Calculated properties

| formula | space group | theory | average formation energy E_f for a vacancy set [eV] |
|---|---|---|---|
| Bi2ZnBa | I4/mmm | r2SCAN+rVV10 | 0.98 |